DFT results

rev-vdW-DF2 on r2SCAN+rVV10 geometries gives one Xe atom on free-standing monolayer h-BN with a 13-atom hole (the three rings about one B) whose 9 rim atoms each carry one H (remark: r2SCAN+rVV10 missed its lab check on the few such cases measured) an E_ads (physisorption, negative = bound) of -0.181 eV.

detailed balance with unit sticking on r2SCAN+rVV10//rev-vdW-DF2 predicts that cyclo[CH2CH2CH2CH2CH2CH2]* on Rh(100) (remark: the same calculation in rev-vdW-DF2 missed its lab check on binding energies) has a log10 of the thermal desorption rate constant k_des in s⁻¹ at 200 °C of 5.3, a log10 of the thermal desorption rate constant k_des in s⁻¹ at 300 °C of 7.0 and a log10 of the thermal desorption rate constant k_des in s⁻¹ at 400 °C of 8.2.